HfF4 (100), reaction Hf(PMe3)* + 4 F* → Hf vacancy + HfF4(PMe3)(g) at a top Hf atom (originally bonded to 6 F), 1.52 nm² cell / RPBE//r2SCAN+rVV10 (remark: not checked against measurements) / desorption energy of the etch product 0.90 eV